{"formula": "TaMoCrC", "sg": "#129", "xc": "r2SCAN meta-GGA", "largest atomic moment [μB]": 1.51, "magnetisation [T]": 0.00, "size of the spin polarisation at Fermi level [%]": 0.00, "lead of parallel spins over the best other order [meV per magnetic atom]": -76}
{"formula": "Hf8CoPd9Sn8", "sg": "#216", "xc": "r2SCAN meta-GGA", "remark": "the magnetic order is undecided", "largest atomic moment [μB]": 1.77, "magnetisation [T]": 0.00, "size of the spin polarisation at Fermi level [%]": 0.00, "lead of parallel spins over the best other order [meV per magnetic atom]": -3}
{"formula": "K2Na2Li2Co2O5", "sg": "#136", "xc": "r2SCAN+U", "largest atomic moment [μB]": 2.32, "magnetisation [T]": 0.00, "lead of parallel spins over the best other order [meV per magnetic atom]": -44.5}
{"formula": "CrWN2", "sg": "#38", "xc": "r2SCAN meta-GGA", "largest atomic moment [μB]": 2.84, "magnetisation [T]": 0.00, "lead of parallel spins over the best other order [meV per magnetic atom]": -425}
{"formula": "LaBiRuO5", "sg": "#2", "xc": "r2SCAN+rVV10", "largest atomic moment [μB]": 1.00, "magnetisation [T]": 0.00, "lead of parallel spins over the best other order [meV per magnetic atom]": -17}
{"formula": "NiAs2S4", "sg": "#227", "xc": "r2SCAN+rVV10", "remark": "the magnetic order is undecided", "largest atomic moment [μB]": 0.70, "magnetisation [T]": 0.10, "size of the spin polarisation at Fermi level [%]": 78, "lead of parallel spins over the best other order [meV per magnetic atom]": 2}
{"formula": "CaMgMn2Ge2", "sg": "#99", "xc": "r2SCAN meta-GGA", "largest atomic moment [μB]": 3.76, "magnetisation [T]": 0.00, "size of the spin polarisation at Fermi level [%]": 0.00, "lead of parallel spins over the best other order [meV per magnetic atom]": -234}